First-principles data

rhombohedral YZnPO in R3̄m / HSE06 / computed Eg^dir: 2.10 eV
orthorhombic CuMgGeO₄ in Imma / r2SCAN / computed Eg^dir: 1.03 eV
triclinic LuHfTaO₆ in P1̄ / HSE06 / computed Eg^dir: 5.58 eV / mass density: 9.95 g/cm3 / energy relative to competing phases: 31 meV/atom
monoclinic RbClO₄ in P2₁/m / HSE06 / computed Eg^dir: 7.83 eV